Task: estimate the r2SCAN result for an O atom (bonded to 3 In; 2.68 Å from the defect) at an O vacancy holding two H (charge +2; as one H on metal and a hydroxyl; the missing O was bonded to 3 In and 1 Zn; nearest metals In at 1.9 Å, In at 2.3 Å, Zn at 2.6 Å, In at 2.8 Å and In at 3.4 Å) in amorphous phase of In-Ga-Zn-O with 10:1:1 cation stoichiometry (remark: such values missed their lab check; a learned potential made the glass).
Answer: quadrupole coupling C_Q of ¹⁷O 0.70 MHz and field-gradient asymmetry η 0.14

Task: estimate the RPBE-D3//r2SCAN+rVV10 result for Si(nPr)Cl3 adsorbed on hydroxylated monoclinic HfO2(-111), with 2.3 terminal OH and 2.3 bridging OH per nm² (coverage 0.76 × 10¹⁴ cm⁻², molecular state) (remark: not checked against measurements; at best metastable, as a reacted form is lower in r2SCAN+rVV10).
Answer: adsorption energy (negative if bound) -0.97 eV

Q: What does scalar-relativistic PBE0 give for a single gas-phase pair of neutral Sc and Te atoms (lowest potential curve found, separated-atom asymptote set to zero) (remark: not checked against measurements)?
A: The interaction energy (0.25 Å apart) is 11131.1 eV, the interaction energy (0.3 Å apart) is 7215.9 eV, the interaction energy (0.35 Å apart) is 4866.3 eV, the interaction energy (0.4 Å apart) is 3417.8 eV, the interaction energy (0.45 Å apart) is 2485.9 eV and the interaction energy (0.5 Å apart) is 1857.5 eV.

Q: What does HSE06 on r2SCAN geometries give for a Ga atom (bonded to 4 O; 3.96 Å from the defect) at an O vacancy (charge 0; the missing O was bonded to 1 In and 2 Zn; nearest metals Zn at 1.4 Å, In at 1.7 Å, Zn at 1.8 Å, In at 3.2 Å and Zn at 3.5 Å) in non-crystalline InGaZnO4 formed by cooling at 270 kelvin per picosecond (remark: such values missed their lab check; a learned potential made the glass; the structure isn't a minimum in HSE06)?
A: The quadrupole coupling C_Q of ⁷¹Ga is 20.8 MHz.